Simulation summary

At the DFT (r2SCAN) level, BaCClNS (P21/m) (calculated at 300 K) shows a lattice thermal diffusivity αL of 0.99 mm²/s and a mode-heat-capacity-weighted average anharmonic linewidth as a percentage of frequency of 2.4.